LAK predicts that HfMoN2 (P-6m2) (at 12 GPa) has a volume of 10.8 Å³/atom.
WC predicts that monoclinic Cd7SeSTe5 (Cm) has a hole mass (harmonic mean over directions) of 0.146 m_e.